Computed values

* trigonal CHfN$_2$Ti$_2$ (#156): PET-OMAD-S (machine-learned potential) lowest optical phonon at the zone centre (negative if imaginary) 144.3 cm⁻¹
* trigonal ordered Cd$_{0.125}$Hg$_{0.125}$Zn$_{0.75}$S (#156): Stillinger-Weber (force field) lowest optical phonon at the zone centre (negative if imaginary) 27.70 cm⁻¹
* orthorhombic InN$_3$Y$_2$ (#71): PET-OMat-S+D3(BJ) (machine-learned potential) lowest optical phonon at the zone centre (negative if imaginary) 107.9 cm⁻¹
* Fe5Co3Pt2 (R-3m): EAM (force field) lowest optical phonon at the zone centre (negative if imaginary) 92.06 cm⁻¹
* rhombohedral ordered LiTa$_{0.5}$Nb$_{0.5}$O$_3$ (#148), uniaxially strained by -3.6% along [0001], zero transverse strain: DFT-PBEsol lowest optical phonon at the zone centre (negative if imaginary) -98.32 cm⁻¹, mean electronic relative permittivity 5.899, long-wavelength refractive index (mean over directions) 2.429, birefringence (extraordinary less ordinary index) 0.062
* rhombohedral COTiZn (#160), biaxially strained by +1% in the (10-10) plane: DFT-PBE lowest optical phonon at the zone centre (negative if imaginary) 134.0 cm⁻¹
* hexagonal Au$_4$BiIn (#187): PET-OMat-S (machine-learned potential) lowest optical phonon at the zone centre (negative if imaginary) -27.47 cm⁻¹
* Ge3Si (R3m), -0.75% biaxial strain in the (0001) plane: GFN1-xTB (tight binding) lowest optical phonon at the zone centre (negative if imaginary) 56.68 cm⁻¹
* tetragonal CsLaS$_6$Sn$_2$ (#123): PET-OMat-S (machine-learned potential) lowest optical phonon at the zone centre (negative if imaginary) -89.71 cm⁻¹
* tetragonal Al$_2$CuNi (#123): DFT-PBE lowest optical phonon at the zone centre (negative if imaginary) 137.9 cm⁻¹
* NiPbC (F-43m): DFT-r2SCAN lowest optical phonon at the zone centre (negative if imaginary) -183.2 cm⁻¹
* CdCl2-type Cl$_2$Co, -0.8% [11-20] uniaxial strain: rVV10 lowest optical phonon at the zone centre (negative if imaginary) 151.0 cm⁻¹
* rhombohedral Al$_2$In$_3$NSb$_4$ (#160): PET-MAD-S 1.6 (machine-learned potential) lowest optical phonon at the zone centre (negative if imaginary) -210.1 cm⁻¹
* 4H-CSi (#186), biaxially strained by +1.2% in the (0001) plane: PET-OMAD-S+D3(BJ) (machine-learned potential) lowest optical phonon at the zone centre (negative if imaginary) 185.8 cm⁻¹
* tetragonal La$_2$NiS$_6$Si (#123): MACE-MPA-0 (machine-learned potential) lowest optical phonon at the zone centre (negative if imaginary) -119.8 cm⁻¹
* hcp Ag (#194), -3.6% biaxial strain in (0001), no Poisson relaxation: PET-OMAD-S (machine-learned potential) lowest optical phonon at the zone centre (negative if imaginary) 75.08 cm⁻¹